* demicheleite-(I) (bismuth sulfoiodide): HSE06 theoretical widest band gap in the vicinity of the Fermi level 2.415 eV, theoretical energy gap between occupied and unoccupied states 2.415 eV [measured: optical gap 1.58 eV (light polarised E perpendicular to c)]
* AlGaAs2 (No. 8), neutral Ga on the As site (site 2 of 4), 32-atom cell: r²SCAN theoretical widest band gap in the vicinity of the Fermi level 0.543 eV, theoretical energy gap between occupied and unoccupied states 0.000 eV
* LiCdPO4 (No. 5), Tl atom occupying a Cd lattice site, under +1.6% of biaxial strain in the (110) plane, 1 in 5: HSE06@PBE theoretical widest band gap in the vicinity of the Fermi level 2.159 eV, theoretical energy gap between occupied and unoccupied states 1.109 eV, net magnetic moment of the simulation cell (spin only) 1 μB, maximum spin magnetic moment on a single atom 0.224 μB
* In2S3 (indium(III) sulfide) (No. 169), Al atom occupying an In lattice site (5-fold site), 1 in 12: PBEsol theoretical widest band gap in the vicinity of the Fermi level 1.720 eV, theoretical energy gap between occupied and unoccupied states 1.720 eV [measured: undoped In2S3 (β, I41/amd): band gap 2.0 eV]
* Si3Ge (No. 115), Ga atom occupying a Si lattice site (next to 4 Si), 1 in 24: PBE theoretical widest band gap in the vicinity of the Fermi level 0.321 eV, theoretical energy gap between occupied and unoccupied states 0.000 eV
* 2H-cuprous aluminate (No. 194), neutral Al on the Cu site, under -2.4% of biaxial strain in the (0001) plane, 32-atom cell: HSEsol theoretical widest band gap in the vicinity of the Fermi level 1.112 eV
* Si6Ge5C (Cm): HSE06 theoretical widest band gap in the vicinity of the Fermi level 0.711 eV, theoretical energy gap between occupied and unoccupied states 0.711 eV
* ScIn3O6 (No. 146), Ca atom occupying a Sc lattice site, 1 in 4: HSE03 theoretical widest band gap in the vicinity of the Fermi level 3.140 eV, theoretical energy gap between occupied and unoccupied states 0.000 eV, net magnetic moment of the simulation cell (spin only) 1 μB, maximum spin magnetic moment on a single atom 0.112 μB